First-principles data

crystal & space group & system & functional & remark & surface energy [J/m2] \\
\hline
tetragonal SrMnPdAs2 & I-4m2, No. 119 & (100) facet, 8.3 Å thick layer & MACE-MPA-0 (machine-learned potential) & - & 0.75 \\
MgPtGa3 & I4mm & (100) surface, 7.6 Å film & MS-B86bl & doubtful: it includes the strain energy of another functional's geometry & 0.93 \\
tetragonal BaAg2GaGe & P4/nmm, No. 129 & (100) facet, 6.8 Å thick layer & PET-OMAD-S (machine-learned potential) & - & 0.73 \\
orthorhombic NbPd2 & Immm, No. 71 & (010) facet, 5.9 Å thick layer & HSE03 & doubtful: it includes the strain energy of another functional's geometry & 2.44 \\
CaAuInGa & C2/m & (110) surface, 8.2 Å film & SOGGA & doubtful: it includes the strain energy of another functional's geometry & 1.07 \\
monoclinic Sc2NO & C2/c, No. 15 & (001) facet, 11.1 Å thick layer & BEEF-vdW & doubtful: it includes the strain energy of another functional's geometry & 1.24 \\
LuScO3 & Pnma & (100) surface, 8.4 Å film & HSE12 & doubtful: it includes the strain energy of another functional's geometry & 1.47 \\
tetragonal NaLiTe & P4/nmm, No. 129 & (100) facet, 9.0 Å thick layer & r2SCAN+rVV10 & - & 0.50 \\
La4Pd2Sn5 & C2/m & (110) surface, 4.3 Å film & DFT-HSE06 & doubtful: it includes the strain energy of another functional's geometry & 1.07 \\
orthorhombic Ti3Zn2Ga & Cmmm, No. 65 & (100) facet, 4.0 Å thick layer & DFT-HSE06 & doubtful: it includes the strain energy of another functional's geometry & 1.84 \\
KCuS & Pnma & (001) surface, 6.2 Å film & PBEsol+D3 & doubtful: it includes the strain energy of another functional's geometry & 0.36 \\
trigonal Cs2ThI6 & P-3m1, No. 164 & (10-10) facet, 21.7 Å thick layer & r2SCAN+rVV10 & - & 0.15 \\
rhombohedral Ti3Mo2 & R-3m, No. 166 & (0001) facet, 18.3 Å thick layer & DFT-PBEsol & - & 2.47 \\
tetragonal SrNbIr & P4/nmm, No. 129 & (100) facet, 9.1 Å thick layer & DFT (LDA) & doubtful: it includes the strain energy of another functional's geometry & 1.71 \\
tetragonal Ta2Mo3 & P4/mmm, No. 123 & (001) facet, 8.0 Å thick layer & HSE12s & doubtful: it includes the strain energy of another functional's geometry & 4.31 \\
tetragonal TiWCu & P4/nmm, No. 129 & (100) facet, 7.8 Å thick layer & DFT-HSE06 & doubtful: it includes the strain energy of another functional's geometry & 2.94 \\
orthorhombic Ti2AgAl3 & Cmmm, No. 65 & (010) facet, 12.4 Å thick layer & DFT-PBEsol & - & 2.03 \\
cubic Ni4CuSe8 & F-43m, No. 216 & (001) facet, 9.9 Å thick layer & vdW-DF3-opt2 & doubtful: it includes the strain energy of another functional's geometry & 0.46 \\
monoclinic ScAu8Ag2 & C2/m, No. 12 & (100) facet, 21.4 Å thick layer & DFT-r2SCAN & - & 1.06 \\
In2Te & P-3m1 & (0001) surface, 11.0 Å film & DFT-HSE06 & doubtful: it includes the strain energy of another functional's geometry & 0.24 \\
hexagonal ZrAgAl & P6_3/mmc, No. 194 & (11-20) facet, 6.8 Å thick layer & rev-vdW-DF2 & doubtful: it includes the strain energy of another functional's geometry & 1.66 \\
tetragonal Zr2MoGe2 & P4/mbm, No. 127 & (100) facet, 10.2 Å thick layer & SevenNet-0 (machine-learned potential) & - & 1.97 \\
monoclinic IrSbP & P2_1/c, No. 14 & (010) facet, 12.3 Å thick layer & DFT (LDA) & doubtful: it includes the strain energy of another functional's geometry & 1.72 \\
monoclinic TaWMo3 & Cm, No. 8 & (010) facet, 8.9 Å thick layer & DFT-PBEsol & - & 3.17 \\